Calculated properties

With GGA-PBE, we obtain for hexagonal Ge3Hf5 (P63/mcm) (-0.5% biaxial strain in the (10-10) plane) a volume of 19.2 Å³/atom.
With GGA-PBEsol, we obtain for Rb2Ni3S4 (Fmmm) (-0.75% uniaxial strain along [010]) a longest distance from S to its first shell of neighbours of 2.187 Å and a mean transverse strain of 0.273 %.